DFT (LDA) gives a (111) superlattice of perovskite BaTiO3 and BaSnO3 (1 and 1 cation planes in turn, stress-free, space group Fm-3m, pseudocubic axes a ≤ b ≤ c) (remark: the same calculation in r2SCAN+rVV10 missed its lab check) a soft TO mode frequency for E ∥ a of 148 cm-1, a b-axis soft-mode frequency of 148 cm-1, a soft-mode frequency ω_s in the c direction of 148 cm-1, a ratio of the soft-mode dielectric strength to the ionic permittivity along a of 0.23, a fraction of the b-axis ionic permittivity due to the soft mode of 0.23 and a relative weight of the soft mode in the phonon part of the permittivity (E ∥ c) of 0.23. DFT-PBEsol predicts that a (111) superlattice of perovskite BaTiO3 and CaTiO3 (3 and 1 cation planes in turn, stress-free, space group P1, pseudocubic axes a ≤ b ≤ c) (remark: the same calculation in r2SCAN+rVV10 missed its lab check; the cell is polar, so this may be a frozen ferroelectric's response) has a soft TO mode frequency for E ∥ a of 81 cm-1, a b-axis soft-mode frequency of 120 cm-1, a soft-mode frequency ω_s in the c direction of 167 cm-1, a ratio of the soft-mode dielectric strength to the ionic permittivity along a of 0.46, a fraction of the b-axis ionic permittivity due to the soft mode of 0.13 and a relative weight of the soft mode in the phonon part of the permittivity (E ∥ c) of 0.24.